Calculated properties

When a (001) film of CoRh2Te4 (about 12 Å thick (on the ordered crystal's own axes), with Se for the outermost Te) is calculated with HSE06 hybrid DFT, the workfunction is 5.06 eV. When a neutral C interstitial in Mg6ZnGa (C2/m) (32-atom cell) is calculated with GGA-PBEsol, the electronic density of states near the Fermi level (within about 0.4 eV) is 0.381 states/eV per atom. We ran DFT-LDA on NaTi$_2$O$_4$ (Fd$\bar{3}$m) and found that its electronic density of states near the Fermi level (within about 0.4 eV) is 0.347 states/eV per atom. We ran HSE06 hybrid DFT on a neutral O vacancy defect (next to 1 Mn and 1 Nb) in Ba$_3$MnNb$_2$O$_9$ (P$\bar{3}$m1) (30-atom cell) (remark: doubtful) and found that its calculated widest band gap in the vicinity of the Fermi level is 0.738 eV. When Sr$_4$Ir$_4$Ga$_2$SiGe (I4mm) is calculated with vdW-DF-cx, the volume per atom is 22.4 Å³ per atom. When Ba$_2$NbSnO$_6$ (Fm$\bar{3}$m) is calculated with r2SCAN meta-GGA, the enthalpy of formation is -2.76 eV atom⁻¹. When Mn$_2$Ga$_5$ (1 0 0) (P4/mbm) (8.7 Å film) is calculated with r2SCAN+rVV10, the total magnetic moment per atom is 0.89 μB/atom. We ran HISS on Mn$_2$Co$_8$Al$_5$In (P2/m) (remark: doubtful: it includes the strain energy of another functional's geometry) and found that its excess enthalpy over a mechanical mixture of R$\bar{3}$m MnCo$_4$In$_3$ and R$\bar{3}$m MnCo$_4$Al$_3$ is 16.34 meV per atom. We ran r2SCAN meta-GGA on La$_2$Ni$_2$Ga (1 0 0) (P4/mbm) (7.2 Å film) and found that its workfunction is 2.49 eV. We ran r2SCAN meta-GGA on Fe substituting for P in Ag3PSe4 (Pmn21) (1 in 4) and found that its lattice parameter a is 8.012 angstrom, its cell parameter along the b axis is 7.226 angstrom, its c is 6.721 angstrom, its mean dopant-site bond length (CN = 4) is 2.315 angstrom and its volumetric strain based on volume per atom is -0.236 %. We ran GGA-PBEsol on GdAuSn (10$\bar{1}$0) (P6$_3$mc) (4.0 Å film) and found that its workfunction is 4.32 eV. We ran SevenNet-0 (machine-learned potential) on Zr$_2$FeSi$_2$ (0 1 0) (C2/m) (3.9 Å film) and found that its specific surface energy is 2.19 J/m^2. We ran DFT-LDA on As substituting for S (site 2 of 2) in In2Ga2SSe3 (P1) (1 in 4) and found that its calculated widest band gap in the vicinity of the Fermi level is 0.208 eV and its calculated HOMO-LUMO gap is 0.000 eV. We ran PBEsol+DMFT on MnFe$_2$F$_8$ (1 0 1) (I$\bar{4}$2m) (4.3 Å film) (remark: not the ground state) and found that its largest lasting magnetic moment of any d shell in the paramagnetic regime is 4.898 μ_B and its largest unscreened (instantaneous) d-shell local moment is 4.908 μ_B. When a neutral Zr vacancy (site 1 of 5) in Hf2Zr5C3N4 (Cm) (42-atom cell, from the pure elements) is calculated with optB88-vdW (remark: doubtful: it includes the strain energy of another functional's geometry), the defect formation energy is 7.79 eV. We ran HSE06 hybrid DFT on Bi incorporated on the Ge sublattice in wurtz-stannite Ag$_2$CdGeS$_4$ (1 in 4) and found that its lattice parameter a is 7.955 angstrom, its cell parameter along the b axis is 7.184 angstrom, its c is 6.715 angstrom, its mean dopant-site bond length (CN = 4) is 2.578 angstrom and its volumetric strain based on volume per atom is 3.034 %. We ran r2SCAN meta-GGA on a neutral Bi vacancy (12-fold site) in YAuBi2 (C2/m) (32-atom cell) and found that its average displacement of first-nearest-neighbor atoms away from the defect site is -0.063 angstrom and its largest host-atom relaxation distance is 0.188 angstrom. We ran HSE06 hybrid DFT on Cu incorporated on the Ag sublattice in MgTiAuAg (F$\bar{4}$3m) (1 in 8) and found that its substitution energy E$_{sub}$ is -0.12 eV. We ran LDA+U on the (100) surface of YBiV2O8 (I-4m2) (10.8 Å film) (remark: doubtful: it includes the strain energy of another functional's geometry) and found that its specific surface energy is 0.63 J/m^2. We ran MN12-L on D024 TiPd$_3$ and found that its electronic density of states near the Fermi level (within about 0.4 eV) is 0.449 states/eV per atom. We ran r2SCAN+SOC on TiNb$_3$Mo$_4$ (Pmmm) and found that its electronic density of states near the Fermi level (within about 0.4 eV) is 0.941 states/eV per atom. When a neutral Al-on-Ga antisite (site 5 of 6) in Ga$_6$AlBAs$_8$ (Pm) (64-atom cell) is calculated with r2SCAN meta-GGA, the average displacement of first-nearest-neighbor atoms away from the defect site is -0.001 angstrom and the largest host-atom relaxation distance is 0.004 angstrom. When a neutral Rh vacancy in IrRh (R-3m) (32-atom cell, Rh-rich) is calculated with PET-MAD-S 1.6 (machine-learned potential), the defect formation energy is 1.80 eV. We ran PBEsol+DMFT on Ru$_2$Co (P$\bar{6}$m2) and found that its largest lasting magnetic moment of any d shell in the paramagnetic regime is 0.587 μ_B, its largest unscreened (instantaneous) d-shell local moment is 1.631 μ_B and its quasiparticle mass enhancement is 1.665.